At the PET-MAD-S 1.6 (machine-learned potential) level, orthorhombic Ba3CaTe2Se2 [Ima2, #46] shows a polycrystalline transverse sound velocity of 2.130 km s⁻¹ and a θD from the mean sound velocity of 211.1 K.
According to HSE06 hybrid DFT, trigonal Mn2Rh3Ge [P-3m1, #164] (at 6 GPa) has a polycrystalline transverse sound velocity of 3.252 km s⁻¹ and a θD from the mean sound velocity of 453.1 K.
According to PET-MAD-S 1.6 (machine-learned potential), orthorhombic Y4BSeS2 [Imma, #74] (Imma order with 62% unlike pairs) has a polycrystalline transverse sound velocity of 3.169 km s⁻¹ and a θD from the mean sound velocity of 375.9 K.
At the DFT-LDA level, tetragonal MnCoNbSi2 [I-4m2, #119] (remark: not the ground state; doubtful) shows a polycrystalline transverse sound velocity of 3.260 km s⁻¹ and a θD from the mean sound velocity of 469.2 K.
According to GGA-PBEsol, orthorhombic K2LiSb [Cmcm, #63] has a polycrystalline transverse sound velocity of 1.912 km s⁻¹ and a θD from the mean sound velocity of 194.3 K.
According to r2SCAN meta-GGA, monoclinic Cs3KAg2As2 [Pm, #6] has a polycrystalline transverse sound velocity of 1.256 km s⁻¹ and a θD from the mean sound velocity of 127.6 K.
According to GGA-PBEsol, tetragonal CrTa2CN2 [I4/mmm, #139] has a polycrystalline transverse sound velocity of 3.314 km s⁻¹ and a θD from the mean sound velocity of 507.7 K.
According to HSE06 hybrid DFT, orthorhombic CaGa2Se2Te2 [Cccm, #66] has a polycrystalline transverse sound velocity of 1.424 km s⁻¹ and a θD from the mean sound velocity of 155.5 K.
According to GGA-PBEsol, monoclinic Ru2As3P [Pm, #6] has a polycrystalline transverse sound velocity of 3.911 km s⁻¹ and a θD from the mean sound velocity of 511.4 K.
At the r2SCAN meta-GGA level, KHSe [P21/m] (remark: doubtful: it relaxed to a cell whose proportions differ from the given one's by over 8%) shows a polycrystalline transverse sound velocity of 1.573 km s⁻¹ and a θD from the mean sound velocity of 177.3 K.
At the GGA-PBEsol level, CdFeRh4Al2 [P4/mmm] shows a polycrystalline transverse sound velocity of 3.099 km s⁻¹ and a θD from the mean sound velocity of 429.5 K.
At the PET-OMat-S (machine-learned potential) level, tetragonal Ti2FeIr2CuGa2 [I-4, #82] shows a polycrystalline transverse sound velocity of 2.518 km s⁻¹ and a θD from the mean sound velocity of 350.0 K.
At the r2SCAN meta-GGA level, trigonal Mn2Al2Si [P-3m1, #164] shows a polycrystalline transverse sound velocity of 3.672 km s⁻¹ and a θD from the mean sound velocity of 500.1 K.
According to GGA-PBEsol, tetragonal Cr13CoIr2 [P4/mmm, #123] (remark: doubtful) has a polycrystalline transverse sound velocity of 3.568 km s⁻¹ and a θD from the mean sound velocity of 521.3 K.
According to PET-OMat-S (machine-learned potential), Mg3Y3RhCuZn [P-62m] has a polycrystalline transverse sound velocity of 2.271 km s⁻¹ and a θD from the mean sound velocity of 270.9 K.
According to HSE06 hybrid DFT, tetragonal CoNi2Cu2Al5 [P4mm, #99] has a polycrystalline transverse sound velocity of 3.744 km s⁻¹ and a θD from the mean sound velocity of 536.3 K.
At the GGA-PBEsol level, tetragonal MnNi4Ge6 [I-42m, #121] shows a polycrystalline transverse sound velocity of 2.350 km s⁻¹ and a θD from the mean sound velocity of 321.5 K.
At the r2SCAN meta-GGA level, tetragonal Sr3Fe2O4Br2 [I4/mmm, #139] (on the lattice of Sr3Fe2O4Cl2) shows a polycrystalline transverse sound velocity of 3.029 km s⁻¹ and a θD from the mean sound velocity of 397.3 K.
According to GGA-PBEsol, Cd3Al2P4 [C2/c] has a polycrystalline transverse sound velocity of 2.385 km s⁻¹ and a θD from the mean sound velocity of 283.9 K.
According to PET-OMAD-S (machine-learned potential), triclinic Cs2H2SSe [P-1, #2] (P-1 order with 100% unlike pairs) has a polycrystalline transverse sound velocity of 1.183 km s⁻¹ and a θD from the mean sound velocity of 125.6 K.
At the GGA-PBEsol level, hexagonal TiCr2AlC2 [P63/mmc, #194] shows a polycrystalline transverse sound velocity of 5.109 km s⁻¹ and a θD from the mean sound velocity of 764.4 K.
According to GGA-PBEsol, MnCo3 [P63/mmc] (remark: doubtful) has a polycrystalline transverse sound velocity of 3.766 km s⁻¹ and a θD from the mean sound velocity of 574.1 K.
According to MACE-MPA-0 (machine-learned potential), triclinic Ta3NbRu2 [P-1, #2] has a polycrystalline transverse sound velocity of 2.287 km s⁻¹ and a θD from the mean sound velocity of 301.0 K.
According to r2SCAN meta-GGA, monoclinic Bi2ScS4Cl [C2/m, #12] has a polycrystalline transverse sound velocity of 1.955 km s⁻¹ and a θD from the mean sound velocity of 224.2 K.